First-principles data

## RbCoAsO4 (R-3)
r²SCAN+U results
separation of the two highest valence bands in the VBM spin channel: 0.00 eV

## Sr2Ir4Sn3Ge (P-4m2)
r²SCAN results
calculated E_gap: 0.0 eV